DFT results

compound, case, method, remark, result
abstraction reaction Ta(CH3)3Cl2 + CF3 → Ta(CH2)(CH3)2Cl2 + CHF3 in the gas phase, -, transition-state theory with Eckart tunneling on PW6B95-D3(BJ)//ωB97X-D3(BJ), not checked against measurements, "log10 of the rate constant in cm³ molecule⁻¹ s⁻¹ (100 °C, high-pressure limit) -16.8; log10 of the rate constant in cm³ molecule⁻¹ s⁻¹ (200 °C, high-pressure limit) -16.3; log10 of the rate constant in cm³ molecule⁻¹ s⁻¹ (300 °C, high-pressure limit) -15.9; log10 of the rate constant in cm³ molecule⁻¹ s⁻¹ (400 °C, high-pressure limit) -15.6"
the gas-phase ligand exchange Sc(N(CH3)2)3 + Si2H6 → ScH(N(CH3)2)2 + CH3N(CH3)SiH2SiH3, -, transition-state theory with Eckart tunneling on ωB97M-V//ωB97X-D3(BJ), "not checked against measurements; overstated, as the saddle lies below the reactants", "log10 of the rate constant in cm³ molecule⁻¹ s⁻¹ (100 °C, high-pressure limit) -15.7; log10 of the rate constant in cm³ molecule⁻¹ s⁻¹ (200 °C, high-pressure limit) -14.1; log10 of the rate constant in cm³ molecule⁻¹ s⁻¹ (300 °C, high-pressure limit) -13.4; log10 of the rate constant in cm³ molecule⁻¹ s⁻¹ (400 °C, high-pressure limit) -13.4"
gas-phase protolysis Cu(dmap)2 + HN(CH3)2 → Cu(N(CH3)2)(dmap) + Hdmap, "Hdmap: 1-dimethylamino-2-propanol, dmap: 1-dimethylamino-2-propoxide", transition-state theory with Eckart tunneling on PBE0-D3(BJ)//ωB97X-D3(BJ), the same calculation in ωB97M-V missed its lab check on rates, "log10 of the rate constant in cm³ molecule⁻¹ s⁻¹ (100 °C, high-pressure limit) -20.8; log10 of the rate constant in cm³ molecule⁻¹ s⁻¹ (200 °C, high-pressure limit) -19.6; log10 of the rate constant in cm³ molecule⁻¹ s⁻¹ (300 °C, high-pressure limit) -18.8; log10 of the rate constant in cm³ molecule⁻¹ s⁻¹ (400 °C, high-pressure limit) -18.2"
gas-phase protolysis TiCpCl3 + HI → TiCpCl2I + HCl, -, transition-state theory with Eckart tunneling on ωB97M-V//ωB97X-D3(BJ), this method missed its lab check on rates, "log10 of the rate constant in cm³ molecule⁻¹ s⁻¹ (100 °C, high-pressure limit) -24.9; log10 of the rate constant in cm³ molecule⁻¹ s⁻¹ (200 °C, high-pressure limit) -22.6; log10 of the rate constant in cm³ molecule⁻¹ s⁻¹ (300 °C, high-pressure limit) -21.1; log10 of the rate constant in cm³ molecule⁻¹ s⁻¹ (400 °C, high-pressure limit) -20.1"
the gas-phase abstraction Sb(N(CH3)2)3 + NH2 → Sb(CH3NCH2)(N(CH3)2)2 + NH3, -, transition-state theory with Eckart tunneling on PW6B95-D3(BJ)//ωB97X-D3(BJ), -, "log10 of the rate constant in cm³ molecule⁻¹ s⁻¹ (100 °C, high-pressure limit) -13.2; log10 of the rate constant in cm³ molecule⁻¹ s⁻¹ (200 °C, high-pressure limit) -13.2; log10 of the rate constant in cm³ molecule⁻¹ s⁻¹ (300 °C, high-pressure limit) -13.1; log10 of the rate constant in cm³ molecule⁻¹ s⁻¹ (400 °C, high-pressure limit) -13.1"
formation of RhH(OH)Cl3 from RhCl3 and H2O by gas-phase oxidative addition, -, transition-state theory with Eckart tunneling on PBE0-D3(BJ)//ωB97X-D3(BJ), "the same calculation in ωB97M-V missed its lab check on rates; a ground state's spin is unsure; needs a change of spin, so may be far slower; may be far slower at low pressure; a path in another spin may be far faster", "log10 of the rate constant in cm³ molecule⁻¹ s⁻¹ (100 °C, triplet path, high-pressure limit) -28.5; log10 of the rate constant in cm³ molecule⁻¹ s⁻¹ (200 °C, triplet path, high-pressure limit) -25.1; log10 of the rate constant in cm³ molecule⁻¹ s⁻¹ (300 °C, triplet path, high-pressure limit) -22.9; log10 of the rate constant in cm³ molecule⁻¹ s⁻¹ (400 °C, triplet path, high-pressure limit) -21.3"
gas-phase reaction SiCl(CH3)2(OH) + H2O → SiCl(CH3)(OH)2 + CH4, -, transition-state theory with Eckart tunneling on PW6B95-D3(BJ)//ωB97X-D3(BJ), the same calculation in ωB97M-V missed its lab check on rates, "log10 of the rate constant in cm³ molecule⁻¹ s⁻¹ (100 °C, high-pressure limit) -37.0; log10 of the rate constant in cm³ molecule⁻¹ s⁻¹ (200 °C, high-pressure limit) -32.3; log10 of the rate constant in cm³ molecule⁻¹ s⁻¹ (300 °C, high-pressure limit) -29.3; log10 of the rate constant in cm³ molecule⁻¹ s⁻¹ (400 °C, high-pressure limit) -27.1"
the gas-phase protolysis Nb(N(CH3)2)5 + CH3OH → Nb(N(CH3)2)4(CH3O) + HN(CH3)2, -, transition-state theory with Eckart tunneling on PW6B95-D3(BJ)//ωB97X-D3(BJ), "the same calculation in ωB97M-V missed its lab check on rates; overstated, as the saddle lies below the reactants", "log10 of the rate constant in cm³ molecule⁻¹ s⁻¹ (100 °C, high-pressure limit) -15.0; log10 of the rate constant in cm³ molecule⁻¹ s⁻¹ (200 °C, high-pressure limit) -15.1; log10 of the rate constant in cm³ molecule⁻¹ s⁻¹ (300 °C, high-pressure limit) -15.1; log10 of the rate constant in cm³ molecule⁻¹ s⁻¹ (400 °C, high-pressure limit) -15.1"